Computed values

## rhombohedral Al₂CaAs₂ (R3̄m, No. 166)
r²SCAN shifted to the HSE06 gap results
n(E ⊥ c) at 589 nm: 3.56
refractive index along the c axis at 589 nm: 3.97

## monoclinic VHgCsCl₆ (C2, No. 5)
r²SCAN+U+rVV10 shifted to the HSE06 gap results
refractive index n for 589 nm light polarised at 18° to the c axis: 1.75
refractive index n at 19° from [100] (λ = 589 nm): 1.81
refractive index for 589 nm light polarised parallel to the b-axis: 1.82

## tetragonal ordered LaOI₀.₅Cl₀.₅ (P4mm, No. 99)
r²SCAN shifted to the HSE06 gap + spin-orbit coupling results
n(E ⊥ c) at 589 nm: 2.09
refractive index along the c axis at 589 nm: 2.04

## monoclinic InBrCl₄ (C2/c, No. 15)
r²SCAN+rVV10 shifted to the HSE06 gap results
refractive index for 589 nm light polarised parallel to the b-axis: 1.68
refractive index n for 589 nm light polarised at 16° to the c axis: 1.69
refractive index n at 23° from [100] (λ = 589 nm): 2.26

## Cs2NiH4 (I4/mmm)
r²SCAN shifted to the HSE06 gap results
n(E ⊥ c) at 589 nm: 1.74
refractive index along the c axis at 589 nm: 1.82

## hexagonal YHAt₂ (P6₃/mmc, No. 194)
r²SCAN shifted to the HSE06 gap + spin-orbit coupling results
n(E ⊥ c) at 589 nm: 2.79
refractive index along the c axis at 589 nm: 2.76

## tetragonal B₂AsP (P4̄m2, No. 115)
r²SCAN shifted to the HSE06 gap results
n(E ⊥ c) at 589 nm: 3.07
refractive index along the c axis at 589 nm: 3.08

## monoclinic CdBi₄S₇ (Cm, No. 8)
r²SCAN+rVV10 shifted to the HSE06 gap results
589 nm index of refraction with vibration direction nearly normal to (001): 3.83
refractive index n at 7° from [100] (λ = 589 nm): 4.13
refractive index for 589 nm light polarised parallel to the b-axis: 4.54

## monoclinic HfK₂Cl₂F₄ (C2/m, No. 12)
r²SCAN shifted to the HSE06 gap results
refractive index n for 589 nm light polarised at 25° to the c axis: 1.53
refractive index for 589 nm light polarised parallel to the b-axis: 1.55
refractive index n at 21° from [100] (λ = 589 nm): 1.62

## orthorhombic ordered TiI₀.₅Cl₁.₅ (Pmn2₁, No. 31)
r²SCAN+U+rVV10 shifted to the HSE06 gap results
index of refraction for a-polarized light (589 nm): 2.10
refractive index for 589 nm light polarised parallel to the b-axis: 2.03
refractive index along the c axis at 589 nm: 1.93

## triclinic C₁₀H₁₂CuN₈O (P1̄, No. 2)
r²SCAN+rVV10 shifted to the HSE06 gap results
refractive index n at 5° from [100] (λ = 589 nm): 1.66
principal refractive index at 589 nm approximately along b*: 1.70
refractive index n for 589 nm light polarised at 4° to the c axis: 2.09

## orthorhombic PbTl₂SiO₄ (Pmn2₁, No. 31)
r²SCAN+rVV10 shifted to the HSE06 gap results
index of refraction for a-polarized light (589 nm): 2.42
refractive index for 589 nm light polarised parallel to the b-axis: 2.34
refractive index along the c axis at 589 nm: 2.38